CuHg2GaSe4 in I-4
functional: r²SCAN+rVV10
enthalpy of formation: -0.4 eV atom⁻¹

H2 O8 Se2 Zn1 in P2$_1$/c
functional: r²SCAN+rVV10
enthalpy of formation: -0.9 eV atom⁻¹

cryolite-type Na$_3$CrF$_6$
functional: DFT (r2SCAN)
enthalpy of formation: -3.1 eV atom⁻¹

A7 Sb
functional: r²SCAN+D4
enthalpy of formation: 0.0 eV atom⁻¹
measured: Sb (amorphous, IV explosive): formation enthalpy 2.54 kcal/mol (298 K)

Se3 Tl2 in Cc
functional: DFT (r2SCAN)
enthalpy of formation: -0.3 eV atom⁻¹

Ag1 Nb1 Zr1 in P4/nmm
functional: DFT (r2SCAN)
enthalpy of formation: -0.1 eV atom⁻¹

Ir1 Mn8 in I4/mmm
functional: DFT (r2SCAN)
enthalpy of formation: -0.1 eV atom⁻¹

Cs4 Fe1 Mo3 O12 in Cc
functional: r²SCAN+U
enthalpy of formation: -2.1 eV atom⁻¹

K2 Mn3 S4 in P2/c
functional: DFT (r2SCAN)
enthalpy of formation: -1.3 eV atom⁻¹

Ag1 As2 Ca1 in Pnma
functional: DFT (r2SCAN)
enthalpy of formation: -0.6 eV atom⁻¹

CrB-type ZrAl in Cmcm
functional: optB86b-vdW
enthalpy of formation: -0.5 eV atom⁻¹
measured: formation enthalpy -85 kJ/mol, or -0.44 eV/atom

MnCo2Ga3 in P4/mmm
functional: DFT (r2SCAN)
enthalpy of formation: -0.2 eV atom⁻¹

Pt6 Sc1 Sn1 in Fm$\bar{3}$m
functional: DFT (r2SCAN)
enthalpy of formation: -0.7 eV atom⁻¹

skippenite (Bi$_2$TeSe$_2$) in R$\bar{3}$m
functional: r²SCAN+rVV10
enthalpy of formation: -0.3 eV atom⁻¹
measured: formation enthalpy -128 kJ/mol, or -0.265 eV/atom

Al3 Nd2 Ru1 in P6$_3$/mmc
functional: r²SCAN+rVV10
enthalpy of formation: -0.6 eV atom⁻¹

Co in P4132
functional: DFT (r2SCAN)
enthalpy of formation: 0.1 eV atom⁻¹
measured: Co (β, fcc, Fm-3m): formation enthalpy 0.11 kcal/mol (298 K, relative to α hexagonal Co)